{"formula": "WAsOF7", "sg": "P2_1/m, no. 11", "xc": "r²SCAN+D4", "E_form [eV/atom]": -2.58}